Formula & Case & Functional & Remark & Log10 of the net rate per site in s⁻¹, ignoring competing reactions (150 °C) & Log10 of the net rate per site in s⁻¹, ignoring competing reactions (250 °C) & Log10 of the net rate per site in s⁻¹, ignoring competing reactions (350 °C) \\
\hline
bare Ru(0001) surface & reaction SiH3(NiPr2) → SiH2(NiPr2)* + H* (SiH3(NiPr2) = (diisopropylamino)silane) at a full inhibitor layer of butanethiol (bound by BuSH → C4H9S* + ½ H2; 5.7 per nm²), cell footprint 1.57 nm², gas pressure set to 10 Pa & transition-state theory on optB88-vdW//r²SCAN+rVV10 & not checked against measurements; from a constrained structure, not a true saddle; the final products' energy is unknown; with estimated vibrations & -57.7 & -46.9 & -39.5 \\
bare W(110) surface & reaction [C5H14NSi]* + AlMe2(OiPr) → Me* + [C5H14NSi]AlMe(OiPr)* (AlMe2(OiPr) = isopropoxodimethylaluminium) at a full inhibitor layer of (dimethylamino)trimethylsilane (bound by SiMe3(NMe2) → SiC5H14N* + ½ H2; 2.0 per nm²), cell footprint 1.48 nm², gas pressure set to 10 Pa & transition-state theory on optB88-vdW//r²SCAN+rVV10 & not checked against measurements; no saddle was found; other bonds change too; the product can fall back, so it assumes a further step that takes 1 s; the products lie above the transition state; with estimated vibrations & -11.3 & -12.2 & -12.7 \\